Task: estimate the RPBE//rev-vdW-DF2 result for the overall reaction WF6(g) + 3 HCHO(g) → W(s) + 3 CO(g) + 6 HF(g) (remark: this method missed its lab check, putting depositions too far uphill).
Answer: electronic energy of reaction 3.53 eV, reaction free energy at 200 °C with each gas at 1 bar 0.02 eV, reaction free energy at 300 °C with each gas at 1 bar -0.68 eV and reaction free energy at 400 °C with each gas at 1 bar -1.38 eV